nickel disilicide (NiSi2) in #225, H hopping between interstitial positions, H surrounded by 2 Si and 2 Ni at the rate-determining saddle point for three-dimensional diffusion | DFT-r2SCAN | partial charge on hydrogen from Bader analysis -0.63 e | hydrogen atomic volume V from Bader partitioning 4.8 Å^3